| Crystal | Space group | System | Theory | Remark | Result |
|---|---|---|---|---|---|
| W3RuIr2 | P4/mmm | (101) surface, 5.4 Å film | HSE12s | - | DOS near EF (about ±0.2 eV) 0.630 states/eV per atom |
| VMoRu | P4/nmm | - | BEEF-vdW | - | DOS near EF (about ±0.2 eV) 0.751 states/eV per atom |
| (10-10) Ni3Ga2Al surface | P-3m1 | 10.5 Å slab | LDA | - | DOS near EF (about ±0.2 eV) 0.517 states/eV per atom |
| TiNi4Al5 | P4/mmm | - | r²SCAN | - | DOS near EF (about ±0.2 eV) 0.471 states/eV per atom |
| LaRu2GeSi | I4mm | - | r²SCAN+SOC | - | DOS near EF (about ±0.2 eV) 0.403 states/eV per atom |
| Sc4PtNi2Au | R-3m | - | PBEsol | - | DOS near EF (about ±0.2 eV) 0.672 states/eV per atom |
| Nb2MoTe6 | C2/m | - | HSE06+D3(BJ) | doubtful | DOS near EF (about ±0.2 eV) 0.182 states/eV per atom |
| (010) WSb2S surface | C2/m | 7.9 Å slab | vdW-DF3-opt1 | - | DOS near EF (about ±0.2 eV) 0.529 states/eV per atom |
| (100) BaCaPt surface | P4/nmm | 7.1 Å slab | HSE03 | - | DOS near EF (about ±0.2 eV) 0.252 states/eV per atom |
| (100) NbCrTe5 surface | P2_1/m | 8.8 Å slab | HSE06 | - | DOS near EF (about ±0.2 eV) 0.353 states/eV per atom; spin polarization near EF 53.32 %; maximum site-projected spin moment 3.117 μB |
| (001) PtNi2 surface | I4_1/amd | 22.0 Å slab | HSE06 | - | DOS near EF (about ±0.2 eV) 0.249 states/eV per atom; spin polarization near EF -18.57 %; maximum site-projected spin moment 1.271 μB |
| BaSr | Fd-3m | - | PBEsol | - | DOS near EF (about ±0.2 eV) 1.594 states/eV per atom; Fermi-surface average of vF 2.220 10⁵ m/s |
| (100) NiBi surface | Cmcm | 7.4 Å slab | r²SCAN+rVV10 | - | DOS near EF (about ±0.2 eV) 0.753 states/eV per atom |
| (010) orthorhombic Cu2GeSe3 surface | - | 17.5 Å slab | LDA | - | DOS near EF (about ±0.2 eV) 0.127 states/eV per atom |
| (100) UBN surface | Cmcm | 7.1 Å slab | optPBE-vdW | - | DOS near EF (about ±0.2 eV) 1.575 states/eV per atom |
| (110) TiNb2Mn3 surface | P4/mmm | 6.4 Å slab | mBEEF | doubtful | DOS near EF (about ±0.2 eV) 0.825 states/eV per atom; spin polarization near EF -33.60 %; maximum site-projected spin moment 2.912 μB |
| Ba3In2Ge2 | Immm | (100) surface, 11.2 Å film | r²SCAN+SOC | - | DOS near EF (about ±0.2 eV) 0.980 states/eV per atom |
| (11-20) MAX-phase Nb2GaC surface | - | 4.7 Å slab | HSE06 | - | DOS near EF (about ±0.2 eV) 0.325 states/eV per atom |
| Sc4Pt2CuZn | - | (11-20) thin film, ~9 Å slab cut parallel to {110} of the cubic parent structure, with Ni occupying the outermost Cu sites | r²SCAN | - | DOS near EF (about ±0.2 eV) 0.750 states/eV per atom |
| LaPdAuGe2 | - | (100) film, about 9 Å thick (on the ordered crystal's own axes), with Ag for the outermost Au | HSE06 | - | DOS near EF (about ±0.2 eV) 0.450 states/eV per atom |
| (10-10) Co5Ni surface | P-62m | 7.4 Å slab | r²SCAN | - | DOS near EF (about ±0.2 eV) 0.828 states/eV per atom; maximum site-projected spin moment 2.112 μB |
| V2RhC | P63/mmc | (11-20) surface, 5.7 Å film | HSE06 | - | DOS near EF (about ±0.2 eV) 0.583 states/eV per atom |
| β-Cr2N | P-31m | (10-10) surface, 8.2 Å film | r²SCAN | - | DOS near EF (about ±0.2 eV) 0.756 states/eV per atom |
| Pd2Au4In3 | - | (001) film, about 8 Å thick (on the ordered crystal's own axes), with Sn for the outermost In | BEEF-vdW | - | DOS near EF (about ±0.2 eV) 0.357 states/eV per atom |
| Li2BaMg2Si2 | R-3m | (10-10) surface, 6.5 Å film | rMS-RPBEl | - | DOS near EF (about ±0.2 eV) 0.374 states/eV per atom |
| FeCo4Ge | - | (100) thin film, thickness ≈ 15 Å, indices referred to the ordered cell | HISS | - | DOS near EF (about ±0.2 eV) 0.165 states/eV per atom; spin polarization near EF 22.10 %; maximum site-projected spin moment 3.265 μB |
| ZrTiAs | I4/mmm | (100) surface, 3.7 Å film | r²SCAN+SOC | - | DOS near EF (about ±0.2 eV) 1.415 states/eV per atom |
| ScPdAu4 | - | (010) thin film, thickness ≈ 9 Å, indices referred to the ordered cell, Ag substituted for the outermost Au | HSE06 | - | DOS near EF (about ±0.2 eV) 0.393 states/eV per atom |
| (11-20) Nb2CuC MAX phase surface | - | 4.7 Å slab | HSE06 | - | DOS near EF (about ±0.2 eV) 0.538 states/eV per atom |
| (101) Ti5Co3Al2 surface | P4/mmm | 11.3 Å slab | r²SCAN | doubtful: two programs disagree under PBEsol | DOS near EF (about ±0.2 eV) 0.694 states/eV per atom |
| Hf4ZnInC2 | P-6m2 | - | HSE03 | - | DOS near EF (about ±0.2 eV) 0.394 states/eV per atom |
| (110) PuIn surface | P4/mmm | 6.6 Å slab | r²SCAN | - | DOS near EF (about ±0.2 eV) 1.534 states/eV per atom; spin polarization near EF 73.72 %; maximum site-projected spin moment 5.415 μB |